Simulation summary

amorphous In-Ga-Zn-O (In:Ga:Zn = 2:3:1), pristine, quenched model 2 | LAK ΔSCF on r2SCAN geometries (remark: such values missed their lab check; a learned potential made the glass) | avg. O 1s − In 3d BE separation shift (sample minus In2O3 crystal) 0.04 eV | offset of the mean oxygen 1s minus gallium 2p binding-energy difference from the crystalline beta-Ga2O3 value -0.19 eV | avg. O 1s − Zn 2p BE separation shift (sample minus ZnO crystal) -0.47 eV
bare Co(0001) surface, reaction Cl* + SiMe3* → SiMe3Cl (ligand's removal by a reducing agent's fragment; following SiMe3Cl → SiMe3* + Cl*; the grafted Si is bonded to three Co of the surface), 0.84 nm² simulation cell | rev-vdW-DF2//r2SCAN+rVV10 (remark: not checked against measurements) | E_rxn to fully separated products 1.34 eV | energy change of reaction up to the adsorbed products 0.81 eV | energy required to desorb the gaseous product 0.53 eV
isolated neutral Mg–Si atom pair, lowest-lying state found, taken as positive with the positive pole at Si | scalar-relativistic r2SCAN | net electric dipole at a pair distance of 0.35 Å 0.88 D | net electric dipole at a pair distance of 0.4 Å 0.29 D | net electric dipole at a pair distance of 0.45 Å 0.09 D | net electric dipole at a pair distance of 0.5 Å 0.37 D | net electric dipole at a pair distance of 0.6 Å -1.92 D | net electric dipole at a pair distance of 0.7 Å -2.36 D
amorphous InGaZnO4, O atom (bonded to 1 In and 2 Ga at 1.84 to 2.12 Å), pristine, quenched model 3 | r2SCAN with semicore states (remark: such values missed their lab check; a learned potential made the glass) | electric quadrupole coupling constant C_Q of the O-17 nucleus 5.45 MHz
interstitial Ir in amorphous SiO2, charge state +1, E_F at midgap, averaged over the lowest-energy site of each cell | DFT-r2SCAN (remark: not checked against measurements; a learned potential made the glass) | incorporation energy with respect to bulk Ir 5.58 eV | solution energy relative to a free Ir atom -1.52 eV
R3m-phase InGaZnO4 doped on the Ga site at Zr/(Zr + Ga) = 25 at.% (3.1×10²¹ Zr atoms/cm³), Ga/Zn layer-ordered crystal, periodic neutral dopants, pristine r2SCAN cell, no SOC | TASK on r2SCAN geometries (remark: not checked against measurements) | E_F − E_C (undoped host with the same number of electrons in jellium) 1.933 eV
gaseous Ru(PH3)⁺, quartet, cation of: (phosphine)ruthenium | r2SCAN-D4//ωB97X-D3(BJ) (remark: the doublet is spin-contaminated, so the true gap may differ much) | electronic energy of the S = 1/2 state relative to the S = 3/2 state 0.59 eV
bare W(110) surface, reaction MoO2Cl2 → MoO2Cl* + Cl* at a full inhibitor layer of aniline (bound by aniline → C6H6N* + ½ H2; 2.0 per nm²), 1.48 nm² periodic slab model | optB88-vdW//r2SCAN+rVV10 (remark: not checked against measurements; an unconfirmed saddle) | ΔE‡ relative to the separated reactants -4.41 eV
rutile-phase TiO2 with 1 substitutional Zr on the Ti sublattice per 8-formula-unit supercell, stress-free, space group C2/m, the ideal rutile cell's axes a ≤ b | r2SCAN+rVV10 (remark: not checked against measurements; from finite fields, so perhaps 2-3% low) | clamped-ion permittivity ε_∞,a 5.92 | ε^∞_bb 5.92 | high-frequency dielectric constant along c 7.10
amorphous In-Ga-O with In:Ga = 2:1, O atom (bonded to 5 In at 2.23 to 2.39 Å), pristine, quenched model 2 | LAK on r2SCAN geometries (remark: such values missed their lab check; a learned potential made the glass) | electric quadrupole coupling constant C_Q of the O-17 nucleus -2.14 MHz
diamond cubic Si (space group Fd-3m), Bi on Si's site next to interstitial H, charge 0, C3v symmetry | RPBE at r2SCAN's lattice | H–Si bond length at the defect (64-site supercell, single k-point) 1.556 Å
ZnTe (space group F-43m), Fe on Zn's site at the intrinsic stacking fault on (111), charge +1 | HSE06 on r2SCAN geometries (remark: not checked against measurements) | dopant segregation energy at the site closest to the fault plane, taken from the side of the polar fault with the lower dopant energy, negative values meaning segregation is favored 0.000 eV | dopant segregation energy at the most favorable site near the fault, taken from the side of the polar fault with the lower dopant energy, negative values meaning segregation is favored -0.005 eV
gas-phase ion-pair formation e⁻ + SiEt(OMe) → SiEt⁺ + OCH3⁻ + e⁻ | PBE0-D3(BJ)//ωB97X-D3(BJ) (remark: not checked against measurements) | minimum energy thermochemically required for the reaction at 0 K 9.88 eV
AbA-BcB-CaC-AbA stacked 4-layer MoSe2, planes listed from the bottom, A/B/C for anions, doped via symmetric top and back gates, Fermi-Dirac smearing of 300 K, atomic coordinates frozen | rev-vdW-DF2 with spin-orbit coupling (remark: not checked against measurements) | layer-resolved carrier fraction (layer 1 from the bottom, n_e = 0.3×10¹³ cm⁻²) 0.30 | layer-resolved carrier fraction (layer 2 from the bottom, n_e = 0.3×10¹³ cm⁻²) 0.41 | layer-resolved carrier fraction (layer 3 from the bottom, n_e = 0.3×10¹³ cm⁻²) 0.23 | layer-resolved carrier fraction (layer 4 from the bottom, n_e = 0.3×10¹³ cm⁻²) 0.06 | layer-resolved carrier fraction (layer 1 from the bottom, n_e = 1×10¹³ cm⁻²) 0.29 | layer-resolved carrier fraction (layer 2 from the bottom, n_e = 1×10¹³ cm⁻²) 0.38
dissociative (e,2e) reaction of gas-phase AlBr3(CO) leading to neutral AlBr2(CO) and the Br⁺ ion | PBE0-D3(BJ)//ωB97X-D3(BJ) (remark: not checked against measurements) | minimum energy thermochemically required for the reaction at 0 K 15.86 eV
CH3C(CH)(CH3)NH2 on the (111) surface of rhodium | r2SCAN+rVV10//rev-vdW-DF2 (remark: the same calculation in rev-vdW-DF2 missed its lab check; the slab's lower magnetic state isn't used) | formation energy referenced to gas-phase CH4, NH3 and H2 2.08 eV